Simulation summary

crystal	symmetry	system	method	result
GdZnTl	P63/mmc	-	PBEsol	maximum site-projected spin moment 6.885 μB
Ag<sub>5</sub>Au<sub>3</sub>	Pm, monoclinic	-2% strain applied along the [100] axis	PBEsol	distance from gold to the furthest atom in its first coordination sphere 2.920 angstrom; average strain perpendicular to the loading direction 0.852 %
CdHgS<sub>2</sub>	P3m1, trigonal	-	PET-OMat-S (machine-learned potential)	G<sub>H</sub> 16.44 GPa; VRH Young's modulus 44.57 GPa; single-crystal elastic constant C11 73.90 GPa; single-crystal elastic constant C12 42.99 GPa; single-crystal elastic constant C13 35.89 GPa; single-crystal elastic constant C33 85.24 GPa
Ge<sub>5</sub>Si<sub>7</sub>	Cm, monoclinic	biaxial ε<sub>∥</sub> = -0.5%, (001) plane	PBEsol	cell volume per atom 21.1 Å3/atom